{"formula": "CoAg2AuIn2", "sg": "P-4m2", "xc": "PBEsol+DMFT", "highest long-lived on-site d-electron moment in the paramagnetic (PM) phase [μB]": 0.694, "largest equal-time local magnetic moment of any d shell [μB]": 1.561, "quasiparticle mass renormalization": 1.732}
{"formula": "Mn3Cu2Zn3", "sg": "Immm", "xc": "PBEsol+DMFT", "highest long-lived on-site d-electron moment in the paramagnetic (PM) phase [μB]": 3.364, "largest equal-time local magnetic moment of any d shell [μB]": 3.527}
{"formula": "Hf3TiIr6", "sg": "Amm2", "xc": "PBEsol+DMFT", "highest long-lived on-site d-electron moment in the paramagnetic (PM) phase [μB]": 0.061, "largest equal-time local magnetic moment of any d shell [μB]": 1.537, "quasiparticle mass renormalization": 1.015}
{"formula": "FeZnPb2O6", "sg": "R3", "case": "+3% uniaxial strain along [0001]", "xc": "PBEsol+DMFT", "highest long-lived on-site d-electron moment in the paramagnetic (PM) phase [μB]": 2.901, "largest equal-time local magnetic moment of any d shell [μB]": 3.183}